Within r²SCAN, GdBi2O4F (P4/mmm) is found to have a mean net atomic charge of Gd from Bader analysis of 2.20 e, a mean net atomic charge of Bi from Bader analysis of 1.92 e, a mean net atomic charge of O from Bader analysis of -1.30 e and a mean net atomic charge of F from Bader analysis of -0.85 e.

tetragonal Bi2CmO4I (P4/mmm) was studied in r²SCAN, where its mean net atomic charge of Bi from Bader analysis equals 1.83 e, its average Bader charge of Cm equals 2.17 e, its mean net atomic charge of O from Bader analysis equals -1.29 e and its mean net atomic charge of I from Bader analysis equals -0.65 e.

Within r²SCAN, orthorhombic Y2NiPd (Pmc21) is found to have a mean net atomic charge of Y from Bader analysis of 1.57 e, a mean net atomic charge of Ni from Bader analysis of -1.43 e and a mean net atomic charge of Pd from Bader analysis of -1.71 e.

Within r²SCAN+rVV10, monoclinic BiInS3 (P21/m) is found to have a mean net atomic charge of Bi from Bader analysis of 1.36 e, a mean net atomic charge of In from Bader analysis of 1.42 e and a mean net atomic charge of S from Bader analysis of -0.93 e.

Within r²SCAN, Pd6AlTe (P4/mmm) is found to have a mean net atomic charge of Pd from Bader analysis of -0.34 e, a mean net atomic charge of Al from Bader analysis of 1.73 e and a mean net atomic charge of Te from Bader analysis of 0.33 e.

Within r²SCAN, tetragonal SrAcON (P4/mmm) is found to have a mean net atomic charge of Sr from Bader analysis of 1.50 e, a mean net atomic charge of Ac from Bader analysis of 1.98 e, a mean net atomic charge of O from Bader analysis of -1.52 e and a mean net atomic charge of N from Bader analysis of -1.96 e.

Within r²SCAN, tetragonal La2AgSi2 (P4/mbm) is found to have a mean net atomic charge of La from Bader analysis of 1.39 e, a mean net atomic charge of Ag from Bader analysis of -0.60 e and a mean net atomic charge of Si from Bader analysis of -1.09 e.

triclinic C12H8BrCuN2 (P-1) was studied in r²SCAN+rVV10, where its mean net atomic charge of N from Bader analysis equals -1.32 e, its mean net atomic charge of H from Bader analysis equals 0.09 e, its mean net atomic charge of Cu from Bader analysis equals 0.68 e, its mean net atomic charge of C from Bader analysis equals 0.16 e and its mean net atomic charge of Br from Bader analysis equals -0.65 e.

Within r²SCAN, rhombohedral In6TeO12 (R-3) is found to have a mean net atomic charge of In from Bader analysis of 2.00 e, a mean net atomic charge of Te from Bader analysis of 3.43 e and a mean net atomic charge of O from Bader analysis of -1.28 e.

cubic ordered Mg0.25Cd0.75Se (P-43m) was studied in r²SCAN+rVV10, where its mean net atomic charge of Mg from Bader analysis equals 1.65 e, its mean net atomic charge of Cd from Bader analysis equals 0.81 e and its mean net atomic charge of Se from Bader analysis equals -1.02 e.

tetragonal ZrCu2Al2 (I4/mmm) was studied in r²SCAN, where its mean net atomic charge of Zr from Bader analysis equals 1.61 e, its mean net atomic charge of Cu from Bader analysis equals -2.21 e and its mean net atomic charge of Al from Bader analysis equals 1.40 e.

tetragonal YCo2Sb2 (P4/nmm) was studied in r²SCAN, where its mean net atomic charge of Y from Bader analysis equals 1.72 e, its mean net atomic charge of Co from Bader analysis equals -0.47 e and its mean net atomic charge of Sb from Bader analysis equals -0.39 e.